1. the gas-phase reaction AlH(CH3)Br → Al(CH3) + HBr: transition-state theory on ωB97M(2)//PBE0-D3(BJ) with Lindemann falloff (remark: the same calculation in ωB97M-V missed its lab check on main-group rates) log10 of the rate constant in s⁻¹ at 300 °C in 100 Pa of N2 -13.1